DFT results

Q: What does r2SCAN+rVV10 give for Nb2W4PtAl (Pm) (remark: doubtful: it includes the strain energy of another functional's geometry)?
A: The energy of mixing from W6PtAl and Nb6PtAl in the Pm-3 structure is 45.85 meV/atom.